Simulation summary

r2SCAN meta-GGA gives TiTaNi6 [P-6m2] a mean imaginary part of the interband dielectric function from 800 to 2500 nm of 31. r2SCAN+U predicts that monoclinic Fr$_{2}$VOF$_{4}$·H$_{2}$O [C2/c, No. 15] has a conduction-band effective mass of 8.10 m0. r2SCAN meta-GGA predicts that hexagonal Ti$_{4}$SnC$_{2}$Te [P-6m2, No. 187] has a G-modulus of 94.0 GPa, a Young's modulus (Y) of 231 GPa, a ν of 0.23, a mass per unit volume of 6.37 g/cc, a K of 143 GPa and a universal anisotropic index of 0.03. r2SCAN meta-GGA gives rhombohedral ScMg$_{8}$Pt$_{6}$ [R-3, No. 148] (remark: metallic, and in good metals electrons carry most of the heat) a B/G of 2.36, a compressional wave velocity of 4.24 km/s, a transverse wave speed c$_{T}$ of 2.21 km/s, an average sound velocity of 2.47 km/s, a Debye temperature θ$_{D}$ of 277 K and a minimum phonon thermal conductivity of 0.69 W/m·K.